When Al₆Ge₅(10-11)/AgInTe₂(110) is calculated with r²SCAN+rVV10, the work of separation is 0.54 J/m² and the interface dipole is -0.08 eV. When NbAs(001)/RuSb₂(101) is calculated with r²SCAN+rVV10 (remark: this method failed a lab check: work of separation), the work of separation is 1.81 J/m². When AlInAs₂(001) [zincblende (100)]/SrHfO₃(010) is calculated with r²SCAN+rVV10, the work of separation is 1.76 J/m², the shortest distance across is 1.76 Å and the interface dipole is 0.99 eV. We ran r²SCAN+rVV10 on LaSb₅O₁₂(10-14)/Y₃TaO₇(100) and found that its work of separation is 1.91 J/m² and its interface dipole is 3.04 eV. We ran r²SCAN+rVV10 on TaP(001)/monoclinic HfZrO₄(001) [ferroelectric hafnia (100)] (remark: this method failed a lab check: work of separation) and found that its work of separation is 1.70 J/m². We ran r²SCAN+rVV10 on bilayer Al2Si2O5(OH)4 (group 1) and found that its work of separation is 0.332 J/m² and its shear stiffness is 33.9 GPa/nm. When I-42d MgGeAs2(001) on Fd-3m Ge(100), fit 3 is calculated with r²SCAN+rVV10, the work of separation is 1.30 J/m² and the interface dipole is 0.13 eV. We ran r²SCAN+rVV10 on CuSe₂(010)/trigonal GeO₂(10-10) (remark: this method failed a lab check: work of separation) and found that its work of separation is 0.13 J/m².